Calculations on monoclinic CaSr₃Ba₂O₆ in No. 5 with DFT-PBEsol yield a formation energy referenced to the C2/m phases of Sr₅CaO₆ and Ba₅CaO₆ of 16.98 meV per atom.